NbAl3 (I4/mmm): theory against experiment

Lattice constant a. Calculations give 3.88 Å with r2SCAN meta-GGA. Experiment gives 5.43 Å (D0_22, face-centred tetragonal cell) and 5.438 Å (tetragonal).

Lattice constant c. Calculations give 16.67 Å with r2SCAN meta-GGA. Measurements give 8.58 Å (D0_22, face-centred tetragonal cell), 8.601 Å (TiAl3 type, face-centred tetragonal cell) and 8.584 Å (tetragonal).